Crystal  Symmetry  Case  Theory  Remark  Lowest ω_opt(Γ) (< 0 if imaginary) [cm^-1]
Cr3Mo3CN5  P3m1  -  MACE-MPA-0 (machine-learned potential)  -  -120.8
RuMoN2  P-6m2  -  PET-OMat-S (machine-learned potential)  -  -207.5
ordered CoGe0.5Si0.5  P4/mmm  -  SevenNet-l3i5 (machine-learned potential)  doubtful: it relaxed to a cell whose proportions differ from the given one's by over 8%  110.7
Cu6SnSi  Pmm2  -  PET-OMAD-S (machine-learned potential)  -  74.46
CuPt-ordered GaP0.5As0.5  -  +2.25% biaxial strain in the (0001) plane, other dimensions held  DFT-PBE  -  70.70
InGa3Sb2N6  P3m1  -  PET-OMAD-S (machine-learned potential)  -  -28.37
Cd3Hg3S5Se  P3m1  -  PET-OMAD-S (machine-learned potential)  -  16.85
MoCu5  R-3c  -  MACE-MPA-0 (machine-learned potential)  -  66.12
ordered In0.5Al0.5Sb  P-4m2  +2.4% uniaxial strain along [001]  DFT-r2SCAN  -  54.54
ZnHgSeTe  R3m  -  Stillinger-Weber (force field)  -  57.66
wurtzite lithium bromide  -  -  DFT-PBEsol  -  42.61
PdCd3  Pm-3m  +1.5% uniaxial strain along [001]  PET-OMAD-S (machine-learned potential)  -  98.42
ordered BeSe0.75S0.25  P-43m  -  GFN1-xTB (tight binding)  -  166.7
Ni2AuSn  Fm-3m  -  PET-OMat-S (machine-learned potential)  -  127.7
ordered Cd0.5Hg0.5Se  P-4m2  -  DFT (LDA)  -  24.01
HfScW2Mo2  Imm2  -  PET-MAD-S 1.6 (machine-learned potential)  -  131.7
SbGaS2Te  Imm2  -  PET-OMAD-S (machine-learned potential)  -  -155.4
Fe2Co2Ni  R3m  -  MEAM (force field)  -  76.36
ordered Sc0.8In0.2N  C2/m  -  PET-MAD-S 1.6 (machine-learned potential)  -  140.8
potassium iodide  -  atomically thin sheet, on the lattice of TlI  MACE-MPA-0 (machine-learned potential)  -  25.70
In2Ga2SSe3  P3m1  +1% biaxial strain in the (0001) plane  PET-MAD-S 1.6+D3(BJ) (machine-learned potential)  -  20.22
ordered Sn0.25Ge0.75  P3m1  -  GFN1-xTB (tight binding)  -  27.66
aluminium diboride  P6/mmm  +2.25% biaxial strain in the (10-10) plane, other dimensions held  WC  -  257.9
SnGeSi6  R3m  -  DFT-PBE  -  88.38
Bi3Ta2N3O4  I-4m2  -  MACE-MPA-0 (machine-learned potential)  -  -182.2
LaScO3  P3m1  -  DFT (LDA)  -  140.4
In2GeGa2Te5  R3m  -  PET-OMat-S (machine-learned potential)  -  28.95
La2ScO2  I4/mmm  -  SevenNet-l3i5 (machine-learned potential)  -  -71.83
aluminium arsenide  -  -0.5% biaxial strain in the (001) plane  CHGNet 0.3.0 (machine-learned potential)  -  182.1
β-NaS  P63/mmc  -1.5% biaxial strain in the (11-20) plane  DFT-PBEsol  -  68.38
anatase titanium(IV) oxide  I41/amd  +3% biaxial strain in the (001) plane, other dimensions held  GFN1-xTB (tight binding)  -  -166.7
fluorite-type cobalt disilicide  Fm-3m  +1.6% biaxial strain in the (001) plane, other dimensions held  MACE-MPA-0 (machine-learned potential)  -  290.7